Calculated properties

According to r²SCAN+rVV10//rev-vdW-DF2, the dissociation of adsorbed HI into adsorbed H and I on Ru(0001) with 6.9 preadsorbed Cl atoms per nm² (1.02 nm² surface supercell) (remark: the same calculation in rev-vdW-DF2 missed its lab check on clean surfaces' barriers; the clean surface's value is doubtful) has a change in transition-state energy from the clean surface, with both energies relative to the gas of 0.70 eV. According to r²SCAN+rVV10, a normal Al–O bond near the Al2O3/Si interface on the (001) face (1.8 Å into the amorphous Al2O3 from interface 1, the upper (001) face of Si against Al2O3, total charge 0, reaction: Al-O + H2O → Al-OH + H-O) (remark: one path at one site in one model; an end point may not be fully relaxed; the path dips below its start; not checked against measurements) has a ΔE_rxn of -0.39 eV. At the r2SCAN meta-GGA level, In at the Σ5 (001) twist GB in bcc Mo (one impurity atom per 0.99 nm²) (remark: only its sign was checked against measurements) shows a Rice-Wang change in work of separation per solute atom, solute at its most stable site on either fracture surface (negative if embrittling) of -1.94 eV and a change in work of separation per unit area (solute at its most stable site on either fracture surface) of -0.31 J m⁻². At the r²SCAN on HSE06 geometries level, the Ca-Ta pair (Ca_Zr–Ta_Zr) in m-zirconia (charge -2, spin 1/2, about C1 symmetry, nucleus: O with 1 Zr at 1.98 Å, 1 Ta at 2.00 Å and 1 Ca at 2.35 Å, 2.0 Å from the atom with the most spin) shows a net spin within the atom's Voronoi cell of 0.031 electrons. At the TASK level, a single arsenic vacancy near the interface of fully strained Al0.25Ga0.75As on (001)-oriented GaAs (in GaAs, 9.2 Å from interface 1, bonded to 4 Ga atoms) (remark: one site in one model; the defect moves or rebonds away from this site; not converged with the cell's size; the same calculation in HSE06 missed its lab check) shows a (-1/-3) charge transition level above the VBM of GaAs of 0.78 eV. At the r²SCAN on r²SCAN+rVV10 geometries level, the reaction Si-O + HCl → Si-Cl + H-O of one molecule with one Si-O bond in SiOₓ glass (x = 1.5, simulated as Si44O66) (attack on Si bonded to 3 O and 1 Si at one representative 1.63 Å bond, leaving O bonded to 2 Si, 146° bond angle at that O) (remark: barely checked against measurements; the glass is a bond-switching model; probably about 0.2 eV too low, to judge by coupled cluster on molecules; the attacked bond doesn't fully break) shows an energy of the transition state with respect to the separated reactants (free molecule and glass) of 1.60 eV and a transition-state energy above the molecule's lowest state beside the bond of 1.16 eV. According to r2SCAN meta-GGA, a self-supporting film (orientation (10-10), thickness 3.03 nm) of hexagonal WC (tungsten carbide) (space group P-6m2, no. 187) (24 atomic layers thick, inequivalent surfaces, C termination on top, current in the [0001] direction at 300 K) (remark: not checked against measurements; magnetic here, unlike the bulk, perhaps spuriously; functionals differ widely on its moments; another spin state competes) has a ballistic conductance per unit width G/W of 14.0 G₀/nm, a ballistic Landauer conductance per cross-sectional area G/A of 0.359 ×10¹⁵ S/m², a ballistic conductance per unit area relative to bulk of 1.62, a CRTA conductivity divided by the bulk value at identical τ of 1.37 and a majority-spin fraction of the ballistic conductance of 48 %. At the r2SCAN meta-GGA level, hexagonal wurtzite AlN having Ca on 6.25% of its cation sites and compensating vacancies on 2.08% of its N sites (stress-free, one Al45Ca3N47 SQS, homogeneous ferroelectric reversal along the path through the layered-hexagonal nonpolar reference) (remark: the same calculation in r2SCAN+rVV10 missed its lab check; real films switch at far lower fields) shows a theoretical intrinsic coercivity from the steepest slope of the polarization-reversal path, forward of 29.1 MV/cm and a theoretical intrinsic coercivity from the steepest slope of the polarization-reversal path, backward of 29.8 MV/cm.